## low-density non-crystalline InGaZnO4 (mass density 5.24 g/cm³), Zn atom (bonded to 4 O and 1 H; to 4 O without the defect; 1.84 Å from the defect) at an O vacancy holding one H (charge -1; as H on metal; the missing O was bonded to 1 In, 1 Ga and 1 Zn; nearest metals In at 1.5 Å, Ga at 1.7 Å, Zn at 1.9 Å, Zn at 3.4 Å and Zn at 3.4 Å)
r²SCAN results
remark: not checked against measurements; a learned potential made the glass; metals trap two of the electrons, and in HSE06 such forms are almost never as stable as charge +1; without the cell's charged background, about 0.2 eV higher per unit of positive charge; with the core hole its sign may differ
initial-state zinc 1s core-electron binding energy minus its mean value in the film without defects: 0.24 eV
Zn 1s BE shift (initial state only, same atom, defective minus pristine): 0.36 eV